First-principles data

We ran HSE on a substitutional Ni impurity at the As site in silver tetrathioarsenate (Pmn2<sub>1</sub>, No. 31) and found that its (0/-1) CTL above the VBM is 0.52 eV, its (0/-1) CTL below the CBM is 1.04 eV, its (-1/-2) CTL above the VBM is 1.02 eV and its (-1/-2) CTL below the CBM is 0.54 eV. We ran r²SCAN+rVV10 on the (001) surface of Sr<sub>10</sub>Bi<sub>4</sub>O<sub>3</sub> (I4/mmm, No. 139) (terminated by SrBi over Sr<sub>2</sub>O) and found that its work function φ is 2.01 eV.